monoclinic NaLi(NO₃)₂ (space group #15) by DFT-r2SCAN → N–O nearest-neighbor distance 1.24 Å, Li–O nearest-neighbor distance 2.15 Å, Na–O nearest-neighbor distance 2.33 Å
orthorhombic Ti₂TaIr (space group #40) by DFT-r2SCAN → Ti–Ta nearest-neighbor distance 2.52 Å, minimum Ti–Ti interatomic distance 2.53 Å, Ta–Ir nearest-neighbor distance 2.80 Å
Cs2RbRuCl6 (space group Fm-3m) by r2SCAN+rVV10 → Ru–Cl nearest-neighbor distance 2.36 Å, Rb–Cl nearest-neighbor distance 3.02 Å, Cs–Cl nearest-neighbor distance 3.82 Å
HgMn4Br8 (space group R-3m) by r2SCAN+U+rVV10 → Mn–Br nearest-neighbor distance 2.69 Å, Hg–Br nearest-neighbor distance 3.68 Å
hexagonal LaNi₃PtB (space group #191) by DFT-r2SCAN → Ni–B nearest-neighbor distance 2.03 Å, Ni–Pt nearest-neighbor distance 2.64 Å, La–Ni nearest-neighbor distance 2.94 Å, La–Pt nearest-neighbor distance 3.00 Å
monoclinic Rb₂Ac₂NpS₆ (space group #12) by r2SCAN+rVV10 → Np–S nearest-neighbor distance 2.71 Å, Ac–S nearest-neighbor distance 2.97 Å, Rb–S nearest-neighbor distance 3.36 Å
orthorhombic YTiCo₁₁ (space group #44) by DFT-r2SCAN → minimum Co–Co interatomic distance 2.29 Å, Ti–Co nearest-neighbor distance 2.34 Å, Y–Co nearest-neighbor distance 2.88 Å
rhombohedral NaZr₂V₃O₁₂ (space group #167) by DFT-r2SCAN → V–O nearest-neighbor distance 1.70 Å, Zr–O nearest-neighbor distance 2.07 Å, Na–O nearest-neighbor distance 2.52 Å
triclinic GeAsP (space group #1) by r2SCAN+rVV10 → minimum P–P interatomic distance 2.22 Å, As–P nearest-neighbor distance 2.32 Å, Ge–P nearest-neighbor distance 2.35 Å
tetragonal CsKCd₂As₂ (space group #99) by r2SCAN+rVV10 → Cd–As nearest-neighbor distance 2.78 Å, K–As nearest-neighbor distance 3.42 Å, Cs–As nearest-neighbor distance 3.57 Å
Ba4Bi3F17 (space group P1) by DFT-r2SCAN → Bi–F nearest-neighbor distance 2.27 Å, Ba–F nearest-neighbor distance 2.62 Å, minimum F–F interatomic distance 2.82 Å
monoclinic Li₃Pb₂NpSe₆ (space group #12) by r2SCAN+rVV10 → Li–Se nearest-neighbor distance 2.76 Å, Np–Se nearest-neighbor distance 2.81 Å, Pb–Se nearest-neighbor distance 2.97 Å
monoclinic K₂Li₂PbO₄ (space group #12) by DFT-r2SCAN → Li–O nearest-neighbor distance 1.93 Å, Pb–O nearest-neighbor distance 2.18 Å, K–O nearest-neighbor distance 2.83 Å
monoclinic VCo₂Ni₈ (space group #12) by DFT-r2SCAN → minimum Co–Co interatomic distance 2.42 Å, minimum Ni–Ni interatomic distance 2.44 Å, V–Ni nearest-neighbor distance 2.46 Å
tetragonal YTaFe₂ (space group #123) by DFT-r2SCAN → minimum Fe–Fe interatomic distance 2.52 Å, Ta–Fe nearest-neighbor distance 2.63 Å, Y–Fe nearest-neighbor distance 3.10 Å
orthorhombic NbWMo₂B₄ (space group #38) by DFT-r2SCAN → minimum B–B interatomic distance 1.84 Å, Mo–B nearest-neighbor distance 2.32 Å, W–B nearest-neighbor distance 2.33 Å, Nb–B nearest-neighbor distance 2.36 Å